Simulation summary

Compound, Symmetry, System, Method, Result
CrLuO4, "I4122, #98", -, r²SCAN+U, "u_rms,∥c(Lu, 298 K) 0.063 angstrom; Lu RMS displacement ⊥ c at 298 K 0.070 angstrom; u_rms,∥c(Cr, 298 K) 0.057 angstrom; Cr RMS displacement ⊥ c at 298 K 0.068 angstrom; u_rms,∥c(O, 298 K) 0.083 angstrom; O RMS displacement ⊥ c at 298 K 0.098 angstrom"
Sn3Au2Pt, "R-3c, #167", recoil-free γ-ray resonance absorption by gold-197, r²SCAN, Au Mössbauer ΔE_Q -1.80 mm/s; EFG V_zz (Au) -17.0 ×10²¹ V/m²; electric field gradient asymmetry η at the gold nucleus 0.00
SnIrNiSc, "F-43m, #216", recoil-free γ-ray resonance absorption by iridium-193, r²SCAN, Ir Mössbauer ΔE_Q 0.12 mm/s; EFG V_zz (Ir) 0.80 ×10²¹ V/m²; electric field gradient asymmetry η at the iridium nucleus 0.00
Rh9NiMn2, "P4/mmm, #123", -, r²SCAN + spin-orbit coupling, m_L(Mn) with spins along the c direction 0.022 μ_B; orbital moment μ_L of Mn for spins parallel to the a axis 0.026 μ_B
Pd4Ni3Cr, "C2/m, #12", -, r²SCAN, occupied Cr 3d band centre relative to E_F -1.89 eV; occupied Ni 3d band centre relative to E_F -1.91 eV; occupied Pd 4d band centre relative to E_F -3.28 eV
PdIrNi4, "P4/mmm, #123", -, r²SCAN, EFG V_zz (Ir) 2.25 ×10²¹ V/m²; electric field gradient asymmetry η at the iridium nucleus 0.00; magnitude of C_Q(Ir) 44.3 MHz; Ir NQR frequency ν_NQR (highest line) 22.2 MHz
Pt2Co3V3, "Pmmm, #47", -, r²SCAN + spin-orbit coupling, MCA constant 1.13 MJ/m³; E_MCA 0.12 meV per magnetic atom; anisotropy field 11 T; magnetic hardness parameter √(K/(μ₀M_s²)) 4.51; upper limit of the energy product 14 kJ/m³
CaMg2MoN4, Pmn21, -, r²SCAN, electron-polaron mass m_pol 4.2 m_e; hole-polaron mass m_pol 8.1 m_e
RhInZnO4, "Imma, #74", -, GW (G₀W₀@r²SCAN), computed E_g^dir 2.49 eV; spectral weight of the quasiparticle peak at the VBM 0.74; Z factor at the conduction band edge 0.78; computed energy gap including spin-orbit interaction 2.51 eV; computed minimum direct band gap with spin-orbit coupling 2.51 eV
Zn2AuHf2, "P4/mbm, #127", -, r²SCAN, EFG V_zz (Au) 15.9 ×10²¹ V/m²; electric field gradient asymmetry η at the gold nucleus 0.00
AgCuCdSiTe4, I-4, -, GW (G₀W₀@r²SCAN), computed E_g^dir 1.23 eV; computed energy gap including spin-orbit interaction 1.05 eV; computed minimum direct band gap with spin-orbit coupling 1.05 eV
SrPtAu11, C2/m, -, r²SCAN, EFG V_zz (Pt) 12.3 ×10²¹ V/m²; electric field gradient asymmetry η at the platinum nucleus 0.96